Formula & Case & Method & Remark & a$_{iso}$(²⁷Al) [MHz] & ²⁷Al dipolar hyperfine coupling b (A$_∥$ = a$_{iso}$ + 2b) [MHz] \\
\hline
aluminum nitride (AlN) & $\mathrm{Mn_{Al}}$ defect, charge +1, spin 3/2, about Cs symmetry, nucleus: Al with 4 N at 1.87 to 1.94 Å, 3.11 Å from the atom with the most spin, mean of 2 alike & DD-PBE0 on HSE06 geometries & the isotropic part lacks core polarization & 6.45 & 0.92 \\
corundum (alumina) & $\mathrm{La_{Al}}$-$\mathrm{Zr_{Al}}$ associate, charge -1, spin 1, about C1 symmetry, nucleus: Al with 6 O at 1.83 to 2.03 Å, 3.53 Å from the atom with the most spin & DFT-HSE06 & the isotropic part lacks core polarization & 10.8 & 0.64 \\